Calculated properties

Within derived from G0W0@HSE06, LiAlTe2 in I-42d is found to have a widening of HSE06's gap by G0W0 of 0.77 eV.

MgCdSi2P4 in I-4 was studied in derived from G0W0@HSE06, where its widening of HSE06's gap by G0W0 equals 0.40 eV.

Within derived from G0W0@HSE06, CdBe2Se3 in Fdd2 is found to have a widening of HSE06's gap by G0W0 of 0.63 eV.

Within derived from G0W0@HSE06, cubic barium tin oxide is found to have a widening of HSE06's gap by G0W0 of 0.91 eV.

Mg2SnSiP4 in I-4 was studied in derived from G0W0@HSE06, where its widening of HSE06's gap by G0W0 equals 0.43 eV.

Within derived from G0W0@HSE06, Ba3Al3N5 in P-1 is found to have a widening of HSE06's gap by G0W0 of 0.57 eV.

Within derived from G0W0@HSE06, Cd3Se2S in Cc is found to have a widening of HSE06's gap by G0W0 of 0.49 eV.

Within derived from G0W0@HSE06, chalcopyrite-type zinc silicon phosphide is found to have a widening of HSE06's gap by G0W0 of 0.35 eV.

Ba2As2Se5 in P21 was studied in derived from G0W0@HSE06, where its widening of HSE06's gap by G0W0 equals 0.42 eV.

Within derived from G0W0@HSE06, La2Si3O9 in P63/m is found to have a widening of HSE06's gap by G0W0 of 1.52 eV.

Within derived from G0W0@HSE06, Cs2Pb2O3 in I213 is found to have a widening of HSE06's gap by G0W0 of 0.91 eV.

pyrite-type zinc diselenide was studied in derived from G0W0@HSE06, where its widening of HSE06's gap by G0W0 equals 0.27 eV.

Within derived from G0W0@HSE06, Rb2W2O7 (rubidium ditungstate) in C2/c (start: HSE06) is found to have a widening of HSE06's gap by G0W0 of 1.82 eV.

Within derived from G0W0@HSE06, NaGaSn2N4 in I-42m is found to have a widening of HSE06's gap by G0W0 of 0.43 eV.

BaLa2PtO5 in P4/mbm was studied in derived from G0W0@HSE06, where its widening of HSE06's gap by G0W0 equals 0.58 eV.

Na2Bi4O7 in C2/c was studied in derived from G0W0@HSE06, where its widening of HSE06's gap by G0W0 equals 0.88 eV.

Cd5OS4 in P21 (start: HSE06) was studied in derived from G0W0@HSE06, where its widening of HSE06's gap by G0W0 equals 0.51 eV.

Mg2ZnTe3 in Cmc21 (start: HSE06) was studied in derived from G0W0@HSE06, where its widening of HSE06's gap by G0W0 equals 0.71 eV.

Hg3Se2Cl2 in I213 was studied in derived from G0W0@HSE06, where its widening of HSE06's gap by G0W0 equals 0.63 eV.

Ca4As2S in I-42d was studied in derived from G0W0@HSE06, where its widening of HSE06's gap by G0W0 equals 0.60 eV.

Within derived from G0W0@HSE06, CaIn2P2 in P63/mmc is found to have a widening of HSE06's gap by G0W0 of 0.24 eV.

Within derived from G0W0@HSE06, CsCu2Cl3 in Cmcm is found to have a widening of HSE06's gap by G0W0 of 0.56 eV.

Within derived from G0W0@HSE06, AlTa3O9 in C2/c is found to have a widening of HSE06's gap by G0W0 of 1.14 eV.

Within derived from G0W0@HSE06, LaBi2O4Br in P4/mmm is found to have a widening of HSE06's gap by G0W0 of 0.61 eV.

ZnInAsS in R3m was studied in derived from G0W0@HSE06, where its widening of HSE06's gap by G0W0 equals 0.43 eV.

Within derived from G0W0@HSE06, α-zinc diphosphide in P43212 is found to have a widening of HSE06's gap by G0W0 of 0.29 eV.

RbAg2Cl3 in Cmcm was studied in derived from G0W0@HSE06, where its widening of HSE06's gap by G0W0 equals 1.30 eV.

BaIn2Sb4 in Pnma was studied in derived from G0W0@HSE06, where its widening of HSE06's gap by G0W0 equals 0.05 eV.

Within derived from G0W0@HSE06, GaSb (gallium antimonide) is found to have a widening of HSE06's gap by G0W0 of 0.18 eV.

Ca3BN3 in P4/mmm was studied in derived from G0W0@HSE06, where its widening of HSE06's gap by G0W0 equals 0.54 eV.

Within derived from G0W0@HSE06, brownmillerite Sr2In2O5 in Ima2 is found to have a widening of HSE06's gap by G0W0 of 0.92 eV.

AgZn2AlS4 in I-42m was studied in derived from G0W0@HSE06, where its widening of HSE06's gap by G0W0 equals 0.56 eV.